According to r2SCAN + Landauer transport, Zn at the [1-10]-tilt Σ3 (112) coherent twin boundary in body-centered cubic Mo (taking the place of molybdenum atoms, 2.74 solute atoms per square nanometre) (remark: this method missed its lab check on pure metals' clean boundaries; may not be converged) has a specific resistance added to the clean boundary's of 0.165 fΩ m², a specific resistance of 0.826 fΩ m², a mean electron reflection probability of 49.8 % and a Landauer conductance per area of 0.6026 ×10¹⁵ S/m².